Ti11Mo5N15 (P4mm, tetragonal) was studied in r2SCAN, where its E_f equals -1.48 eV atom⁻¹.
KNa7Pt8As8S16 (P1, triclinic) was studied in r2SCAN+rVV10, where its E_f equals -0.77 eV atom⁻¹.